First-principles data

r2SCAN gives diffusion of chromium along a Σ7 (321)[$\bar{1}$11] symmetrical tilt grain boundary in face-centered cubic gold (remark: this method missed its lab check) an energy of the substitutional Cr above the most stable state of Cr there of 0.00 eV, an energy of the pair of substitutional Cr and a vacancy on Au sites above the most stable state of Cr there of 0.32 eV and an energy of the Cr interstitial or interstitialcy above the most stable state of Cr there of 0.65 eV.